According to DFT (r2SCAN), tetragonal CoCuCsS2 (I-4m2, tetragonal) has a density of states within about 0.2 eV of the Fermi level of 0.625 states/eV per atom, a spin polarisation near the Fermi level of -99.69 % and a largest spin moment on one atom of 2.219 μB.
According to HSEsol+SOC, a (110)-oriented surface of cubic MoW2Nb (Fm-3m, cubic) (11.2 Å thin film) has a density of states within about 0.2 eV of the Fermi level of 0.557 states/eV per atom.
At the DFT-PBEsol level, PtNiAl2 (Fm-3m) shows a density of states within about 0.2 eV of the Fermi level of 0.389 states/eV per atom, a mean Fermi velocity of 7.933 10⁵ m/s, a shear modulus (Hill average) of 47.93 GPa, a Young's modulus (Hill average) of 132.5 GPa, an elastic constant C11 of 206.2 GPa and an elastic constant C12 of 178.1 GPa.
At the DFT-PBEsol level, a (110)-oriented surface of monoclinic WSb2S (C2/m, monoclinic) (9.4 Å thin film) shows a density of states within about 0.2 eV of the Fermi level of 0.470 states/eV per atom.
At the DFT-PBEsol level, tetragonal WTi2 (I4/mmm, tetragonal) shows a density of states within about 0.2 eV of the Fermi level of 1.697 states/eV per atom and a mean Fermi velocity of 2.742 10⁵ m/s.
At the r2SCAN+SOC level, tetragonal PtY5S4 (I4/mmm, tetragonal) shows a density of states within about 0.2 eV of the Fermi level of 0.462 states/eV per atom.
According to DFT-PBEsol, a (010)-oriented surface of monoclinic NiGeP3 (Cc, monoclinic) (10.6 Å thin film) has a density of states within about 0.2 eV of the Fermi level of 0.241 states/eV per atom.
According to vdW-DF2, tetragonal Zn4Ni5Ir (P4/mmm, tetragonal) has a density of states within about 0.2 eV of the Fermi level of 0.602 states/eV per atom.